When GaN (wurtzite) ((0001)-oriented film at +1% epitaxial strain, biaxial, uniform switching through the hexagonal layered (h-BN-type) phase) is calculated with r2SCAN+rVV10 (remark: this method missed its lab check; real films switch at far lower fields), the Ec (intrinsic, max. path slope, forward) is 43.3 MV/cm and the ideal coercive field from the steepest point of the switching energy profile, backward is 43.3 MV/cm.

We ran HSE06 on r2SCAN geometries on Si-doped InGaZnO4 (R3m, 25% of Zn sites substituted, 3.1×10²¹ cm⁻³) (host crystal with unmixed Ga and Zn layers at its undoped r2SCAN lattice constants, regularly spaced neutral dopants, without spin-orbit effects) (remark: not checked against measurements) and found that its free electrons per dopant is 2 and its computed EC − EV of the undoped host is 2.996 eV.

We ran ωB97M-V/SMD//B3LYP-D4 with 12 explicit outer waters on [NiF2(H2O)4]⁺ dissolved in water (octahedral, one unpaired electron) and found that its intrinsic atomic orbital charge summed over the explicit outer waters is 0.53 e.

We ran PBEsol (partly with r2SCAN force constants) + T-matrix and Boltzmann transport on interstitial F in BN in F-43m (charge -1, no free-carrier scattering, 1e20 defects/cm³) (remark: the same calculation in r2SCAN missed its lab check on dopants that give free carriers; the defect's scattering is probably a little low) and found that its lattice thermal conductivity κL at 200 K is 675 W/(m K), its lattice thermal conductivity κL at 400 K is 288 W/(m K) and its lattice thermal conductivity κL at 600 K is 232 W/(m K).

When gaseous IrCp (name: (cyclopentadienyl)iridium) is calculated with ωB97M-V//ωB97X-D3(BJ), the Ir 6s character of the excess-electron orbital in the relaxed anion is 77 %, the portion of the geometry-optimised anion's extra-electron orbital falling outside the shells occupied in the free atoms is 16 % and the r.m.s. radius of the attached electron's orbital in the geometry-optimised anion is 2.1 Å.

When Ga/F co-substituted tetragonal Hf0.5Zr0.5O2 of space group P42/nmc, with Ga on 3.12% of cation sites and F on 1.56% of anion sites (no applied stress, one SQS realization with cell contents Zr16Hf15GaO63F) is calculated with HSE06 on r2SCAN+rVV10 geometries (remark: not checked against measurements), the computed band gap (counting any defect levels) is 5.98 eV.

When Fe on Hf's site in monoclinic HfO2 in P21/c (charge +2, spin 3, about C1 symmetry, nucleus: O with 1 Fe at 2.04 Å and 3 Hf at 2.11 to 2.22 Å, 2.04 Å from the atom with the most spin) is calculated with DD-PBE0 on HSE06 geometries (remark: a lower, rearranged state exists), the isotropic hyperfine interaction with the oxygen-17 nucleus is -11.5 MHz, the anisotropic part b of the ¹⁷O hyperfine interaction (A∥ = a_iso + 2b) is -2.98 MHz, the CQ(¹⁷O) is -1.85 MHz and the spin density integrated over the atom's Voronoi cell is 0.126 electrons.

When a short-circuited Pt(001)/PbZr0.5Ti0.5O3(001)/Pt(001) capacitor with a tetragonal P4mm film (17 cation planes thick, ending in PbO, ordered alloy, fcc Pt strained to fit the film, abrupt single-domain model) is calculated with r2SCAN+rVV10 (remark: the same calculation in HSE06 missed its lab check), the n-type Schottky barrier with polarisation pointing away from the interface is 1.94 eV, the electron SBH at the interface on the head side of the polarization vector is 1.47 eV, the φBp at the interface where P points from the electrode into the film is 0.87 eV and the Φp (P pointing toward the interface) is 1.33 eV.